r2SCAN+rVV10 shifted to the HSE06 gap predicts that trigonal RbMgPuBr6 (P-31c, No. 163) has a static index of refraction (electronic only) of 1.68, an electronic part of the relative permittivity (εel) of 2.81, a refractive index n (λ = 589 nm) of 1.70, a birefringence Δn at long wavelengths of 0.030, a Δn(589 nm) of 0.034 and an Abbe number Vd of 44.

r2SCAN+U shifted to the HSE06 gap predicts that monoclinic Fe2(OH)3Cl (P21/c, No. 14) has a static index of refraction (electronic only) of 1.74, an electronic part of the relative permittivity (εel) of 3.04, a refractive index n (λ = 589 nm) of 1.77, a birefringence Δn at long wavelengths of 0.013, a Δn(589 nm) of 0.014 and an Abbe number Vd of 37.

r2SCAN+rVV10 shifted to the HSE06 gap predicts that trigonal RbKTcCl6 (P-31c, No. 163) has a static index of refraction (electronic only) of 1.76, an electronic part of the relative permittivity (εel) of 3.09, a refractive index n (λ = 589 nm) of 1.81, a birefringence Δn at long wavelengths of 0.001, a Δn(589 nm) of 0.006 and an Abbe number Vd of 18.

r2SCAN+U shifted to the HSE06 gap predicts that monoclinic PbAc2CoO6 (P21/c, No. 14) has a static index of refraction (electronic only) of 2.21, an electronic part of the relative permittivity (εel) of 4.87, a refractive index n (λ = 589 nm) of 2.31, a birefringence Δn at long wavelengths of 0.017, a Δn(589 nm) of 0.015 and a direct absorption edge (α = 1 μm⁻¹) of 2.88 eV.

r2SCAN+rVV10 shifted to the HSE06 gap predicts that monoclinic RbK2TlI4 (P2/m, No. 10) has a static index of refraction (electronic only) of 1.86, an electronic part of the relative permittivity (εel) of 3.48, a refractive index n (λ = 589 nm) of 1.93, a birefringence Δn at long wavelengths of 0.010, a Δn(589 nm) of 0.012 and an Abbe number Vd of 19.

r2SCAN+rVV10 shifted to the HSE06 gap predicts that Cs3MoSe3 (C2/m) has a static index of refraction (electronic only) of 2.22, an electronic part of the relative permittivity (εel) of 4.95, a refractive index n (λ = 589 nm) of 2.07, a birefringence Δn at long wavelengths of 0.117, a Δn(589 nm) of 0.642 and a direct absorption edge (α = 1 μm⁻¹) of 1.81 eV.

r2SCAN shifted to the HSE06 gap predicts that zinc-blende CuCl (F-43m, No. 216) has a static index of refraction (electronic only) of 2.00, an electronic part of the relative permittivity (εel) of 4.02, a refractive index n (λ = 589 nm) of 2.10, a direct absorption edge (α = 1 μm⁻¹) of 2.42 eV, a calculated onset energy in excess of the band gap Eg of 0.01 eV and a direct absorption edge (α = 10 μm⁻¹) of 5.07 eV. Experiment gives CuCl (F-43m) a refractive index of 1.93 (cubic) and an electronic permittivity of 3.7.

r2SCAN+rVV10 shifted to the HSE06 gap predicts that trigonal CsKNbCl6 (P-31c, No. 163) has a static index of refraction (electronic only) of 1.69, an electronic part of the relative permittivity (εel) of 2.87, a refractive index n (λ = 589 nm) of 1.68, a birefringence Δn at long wavelengths of 0.018, a Δn(589 nm) of 0.045 and a direct absorption edge (α = 1 μm⁻¹) of 1.76 eV.

r2SCAN+rVV10 shifted to the HSE06 gap gives monoclinic C10H14 (P21/c, No. 14) a static index of refraction (electronic only) of 1.75, an electronic part of the relative permittivity (εel) of 3.06, a refractive index n (λ = 589 nm) of 1.80, a birefringence Δn at long wavelengths of 0.358, a Δn(589 nm) of 0.410 and an Abbe number Vd of 22.

r2SCAN+rVV10 shifted to the HSE06 gap predicts that Mn3Si2Te6 (P-31c) has a static index of refraction (electronic only) of 3.14, an electronic part of the relative permittivity (εel) of 9.84, a refractive index n (λ = 589 nm) of 3.90, a birefringence Δn at long wavelengths of 0.263, a Δn(589 nm) of 0.429 and a direct absorption edge (α = 1 μm⁻¹) of 1.94 eV.

r2SCAN shifted to the HSE06 gap+SOC predicts that tetragonal PbCdIn2Br6 (P4mm, No. 99) has a static index of refraction (electronic only) of 2.13, an electronic part of the relative permittivity (εel) of 4.54, a refractive index n (λ = 589 nm) of 2.28, a birefringence Δn at long wavelengths of 0.008, a Δn(589 nm) of 0.047 and an Abbe number Vd of 8.7.

r2SCAN+rVV10 shifted to the HSE06 gap predicts that CsRbTl2Te2 (P-3m1) has a static index of refraction (electronic only) of 2.77, an electronic part of the relative permittivity (εel) of 7.70, a refractive index n (λ = 589 nm) of 3.38, a birefringence Δn at long wavelengths of 0.132, a Δn(589 nm) of 0.159 and a direct absorption edge (α = 1 μm⁻¹) of 2.26 eV.

r2SCAN+rVV10 shifted to the HSE06 gap gives rhombohedral Na2SnGeBr6 (R3, No. 146) a static index of refraction (electronic only) of 2.04, an electronic part of the relative permittivity (εel) of 4.14, a refractive index n (λ = 589 nm) of 2.15, a birefringence Δn at long wavelengths of 0.005, a Δn(589 nm) of 0.010 and an Abbe number Vd of 11.

r2SCAN shifted to the HSE06 gap+SOC predicts that tetragonal NaBiW2O8 (I-4, No. 82) has a static index of refraction (electronic only) of 2.18, an electronic part of the relative permittivity (εel) of 4.73, a refractive index n (λ = 589 nm) of 2.25, a birefringence Δn at long wavelengths of 0.071, a Δn(589 nm) of 0.087 and an Abbe number Vd of 21.

r2SCAN shifted to the HSE06 gap+SOC gives Ca4BiSbI2 (P2/m) a static index of refraction (electronic only) of 2.57, an electronic part of the relative permittivity (εel) of 6.62, a refractive index n (λ = 589 nm) of 3.08, a birefringence Δn at long wavelengths of 0.061, a Δn(589 nm) of 0.263 and a direct absorption edge (α = 1 μm⁻¹) of 1.76 eV.

r2SCAN+rVV10 shifted to the HSE06 gap gives W2TeSe3 (P-6m2) a static index of refraction (electronic only) of 3.59, an electronic part of the relative permittivity (εel) of 12.9, a refractive index n (λ = 589 nm) of 4.11, a birefringence Δn at long wavelengths of 0.724, a Δn(589 nm) of 0.962 and a direct absorption edge (α = 1 μm⁻¹) of 1.58 eV.

r2SCAN+rVV10 shifted to the HSE06 gap predicts that monoclinic K3NpS4 (P2/c, No. 13) has a static index of refraction (electronic only) of 2.58, an electronic part of the relative permittivity (εel) of 6.66, a refractive index n (λ = 589 nm) of 2.47, a birefringence Δn at long wavelengths of 0.744, a Δn(589 nm) of 1.644 and a direct absorption edge (α = 1 μm⁻¹) of 1.20 eV.

r2SCAN+rVV10 shifted to the HSE06 gap gives C5H8O5Zn (P21/c) a static index of refraction (electronic only) of 1.61, an electronic part of the relative permittivity (εel) of 2.58, a refractive index n (λ = 589 nm) of 1.62, a birefringence Δn at long wavelengths of 0.113, a Δn(589 nm) of 0.119 and an Abbe number Vd of 61.

r2SCAN shifted to the HSE06 gap+SOC predicts that monoclinic LaC2AtO6 (C2/c, No. 15) has a static index of refraction (electronic only) of 1.85, an electronic part of the relative permittivity (εel) of 3.42, a refractive index n (λ = 589 nm) of 1.89, a birefringence Δn at long wavelengths of 0.228, a Δn(589 nm) of 0.254 and an Abbe number Vd of 27.

r2SCAN shifted to the HSE06 gap predicts that trigonal KTlHgF6 (P312, No. 149) has a static index of refraction (electronic only) of 1.53, an electronic part of the relative permittivity (εel) of 2.33, a refractive index n (λ = 589 nm) of 1.54, a birefringence Δn at long wavelengths of 0.047, a Δn(589 nm) of 0.051 and an Abbe number Vd of 41.

r2SCAN+rVV10 shifted to the HSE06 gap predicts that orthorhombic C5H7Cl2N5 (Pnma, No. 62) has a static index of refraction (electronic only) of 1.81, an electronic part of the relative permittivity (εel) of 3.27, a refractive index n (λ = 589 nm) of 1.86, a birefringence Δn at long wavelengths of 0.367, a Δn(589 nm) of 0.410 and an Abbe number Vd of 21.

r2SCAN+U+rVV10 shifted to the HSE06 gap predicts that monoclinic Ca2MnBr6 (C2/m, No. 12) has a static index of refraction (electronic only) of 1.83, an electronic part of the relative permittivity (εel) of 3.33, a refractive index n (λ = 589 nm) of 1.86, a birefringence Δn at long wavelengths of 0.037, a Δn(589 nm) of 0.040 and an Abbe number Vd of 33.

r2SCAN+rVV10 shifted to the HSE06 gap gives triclinic C18H15CrNO3 (P-1, No. 2) a static index of refraction (electronic only) of 1.84, an electronic part of the relative permittivity (εel) of 3.39, a refractive index n (λ = 589 nm) of 1.90, a birefringence Δn at long wavelengths of 0.155, a Δn(589 nm) of 0.193 and an Abbe number Vd of 19.

r2SCAN+rVV10 shifted to the HSE06 gap gives triclinic C8H22N8NiO10 (P-1, No. 2) a static index of refraction (electronic only) of 1.60, an electronic part of the relative permittivity (εel) of 2.55, a refractive index n (λ = 589 nm) of 1.61, a birefringence Δn at long wavelengths of 0.184, a Δn(589 nm) of 0.191 and an Abbe number Vd of 70.

r2SCAN shifted to the HSE06 gap predicts that RbTl(SeO4)2 (R-3) has a static index of refraction (electronic only) of 1.77, an electronic part of the relative permittivity (εel) of 3.14, a refractive index n (λ = 589 nm) of 1.81, a birefringence Δn at long wavelengths of 0.019, a Δn(589 nm) of 0.024 and an Abbe number Vd of 29.

r2SCAN+U+rVV10 shifted to the HSE06 gap gives Li2Mn3I8 (R-3m) a static index of refraction (electronic only) of 2.08, an electronic part of the relative permittivity (εel) of 4.34, a refractive index n (λ = 589 nm) of 2.16, a birefringence Δn at long wavelengths of 0.000, a Δn(589 nm) of 0.000 and an Abbe number Vd of 19.

r2SCAN shifted to the HSE06 gap gives orthorhombic CsK2LiH4 (Cmcm, No. 63) a static index of refraction (electronic only) of 1.63, an electronic part of the relative permittivity (εel) of 2.67, a refractive index n (λ = 589 nm) of 1.68, a birefringence Δn at long wavelengths of 0.016, a Δn(589 nm) of 0.018 and an Abbe number Vd of 19.

r2SCAN shifted to the HSE06 gap predicts that cubic ScMgRhSn (F-43m, No. 216) has a static index of refraction (electronic only) of 4.48, an electronic part of the relative permittivity (εel) of 20.1, a refractive index n (λ = 589 nm) of 5.38, a direct absorption edge (α = 1 μm⁻¹) of 1.39 eV, a calculated onset energy in excess of the band gap Eg of 0.86 eV and a direct absorption edge (α = 10 μm⁻¹) of 1.42 eV.

r2SCAN+rVV10 shifted to the HSE06 gap gives monoclinic Rb2OsBr4F2 (C2/m, No. 12) a static index of refraction (electronic only) of 1.83, an electronic part of the relative permittivity (εel) of 3.34, a refractive index n (λ = 589 nm) of 1.89, a birefringence Δn at long wavelengths of 0.190, a Δn(589 nm) of 0.236 and a direct absorption edge (α = 1 μm⁻¹) of 3.11 eV.

r2SCAN+rVV10 shifted to the HSE06 gap gives monoclinic C17H20ClN (P21, No. 4) a static index of refraction (electronic only) of 1.70, an electronic part of the relative permittivity (εel) of 2.88, a refractive index n (λ = 589 nm) of 1.73, a birefringence Δn at long wavelengths of 0.099, a Δn(589 nm) of 0.110 and an Abbe number Vd of 31.

r2SCAN+rVV10 shifted to the HSE06 gap gives monoclinic Sn2SiS4 (P21/c, No. 14) a static index of refraction (electronic only) of 2.74, an electronic part of the relative permittivity (εel) of 7.50, a refractive index n (λ = 589 nm) of 3.00, a birefringence Δn at long wavelengths of 0.125, a Δn(589 nm) of 0.174 and a direct absorption edge (α = 1 μm⁻¹) of 2.77 eV.

r2SCAN+rVV10 shifted to the HSE06 gap predicts that ReTcS4 (P-1) has a static index of refraction (electronic only) of 3.48, an electronic part of the relative permittivity (εel) of 12.1, a refractive index n (λ = 589 nm) of 4.34, a birefringence Δn at long wavelengths of 0.916, a Δn(589 nm) of 2.016 and a direct absorption edge (α = 1 μm⁻¹) of 1.61 eV.